Relaxed structures from a DFT study of Ni on Ta's site in TaN (P-6m2)

They can include metastable forms and reference structures, such as a clean host or a free molecule. Learned potentials proposed many of the starting structures, and made any amorphous part.

A periodic cell (N48NiTa47), relaxed in r2SCAN:
96
Lattice="0 -10.1722 0 -8.8094 5.0861 0 0 0 -11.5388" pbc="T T T"
Ni -7.341 2.543 -11.292
N -2.935 -8.475 -10.108
N -0.002 -8.476 -10.108
N -7.341 -5.862 -10.066
N -4.424 -5.945 -10.109
N -1.468 -5.936 -10.108
N -5.87 -3.39 -10.108
N -2.938 -3.389 -10.108
N -0.062 -3.426 -10.066
N -4.405 -0.85 -10.108
N -1.449 -0.859 -10.109
N -7.341 -0.826 -10.109
N -5.811 1.66 -10.066
Ta -1.468 -7.629 -8.659
Ta -8.804 -5.082 -8.656
Ta -5.878 -5.082 -8.656
Ta -2.942 -5.09 -8.657
Ta -0.006 -5.084 -8.656
Ta -7.341 -2.536 -8.657
Ta -4.405 -2.543 -8.659
Ta -1.469 -2.549 -8.656
Ta -5.867 0.002 -8.656
Ta -2.93 -0.003 -8.657
Ta -7.341 2.543 -8.693
Ta -4.404 2.537 -8.656
N -4.408 -5.936 -7.21
N -1.469 -5.933 -7.213
N -8.808 -3.39 -7.213
N -5.874 -3.39 -7.213
N -2.936 -3.392 -7.213
N -7.341 -0.844 -7.21
N -4.404 -0.847 -7.213
N -1.465 -0.85 -7.21
N -8.801 1.7 -7.217
N -5.881 1.7 -7.217
N -2.937 1.694 -7.213
N -7.341 4.229 -7.217
Ta -1.468 -7.629 -5.772
Ta -5.874 -5.089 -5.768
Ta -2.937 -5.087 -5.771
Ta -7.341 -2.542 -5.771
Ta -4.405 -2.543 -5.772
Ta -1.465 -2.542 -5.768
Ta -8.807 0.002 -5.768
Ta -5.875 0.002 -5.768
Ta -2.936 0 -5.771
Ta 0.001 -0.003 -5.768
Ta -7.341 2.543 -5.753
Ta -4.408 2.544 -5.768
N -4.406 -5.935 -4.332
N -1.47 -5.934 -4.331
N -8.808 -3.389 -4.331
N -5.874 -3.389 -4.331
N -2.938 -3.393 -4.331
N -7.341 -0.846 -4.332
N -4.403 -0.848 -4.331
N -1.466 -0.849 -4.332
N -8.8 1.701 -4.31
N -5.882 1.701 -4.31
N -2.935 1.694 -4.331
N -7.341 4.227 -4.31
Ta -1.468 -7.629 -2.885
Ta -8.802 -5.076 -2.885
Ta -5.881 -5.076 -2.885
Ta -2.944 -5.09 -2.886
Ta -0.013 -5.084 -2.885
Ta -1.473 -2.555 -2.885
Ta -7.341 -2.535 -2.886
Ta -4.405 -2.543 -2.885
Ta -5.86 0.002 -2.885
Ta -2.929 -0.004 -2.886
Ta -4.4 2.531 -2.885
Ta -7.341 2.543 -2.775
N -7.341 -5.829 -1.499
N -0.091 -3.443 -1.499
N -5.782 1.643 -1.499
N -2.93 -8.477 -1.434
N -0.003 -8.471 -1.434
N -4.422 -5.944 -1.433
N -1.472 -5.94 -1.434
N -5.87 -3.385 -1.434
N -2.943 -3.391 -1.434
N -4.401 -0.854 -1.434
N -1.451 -0.858 -1.433
N -7.341 -0.827 -1.433
Ta -1.468 -7.629 -0.002
Ta -8.771 -5.099 -0.004
Ta -5.911 -5.099 -0.004
Ta -2.948 -5.092 -0.002
Ta -0.008 -5.046 -0.004
Ta -1.438 -2.57 -0.004
Ta -7.341 -2.53 -0.002
Ta -4.405 -2.543 -0.002
Ta -5.865 0.04 -0.004
Ta -2.925 -0.006 -0.002
Ta -4.435 2.517 -0.004
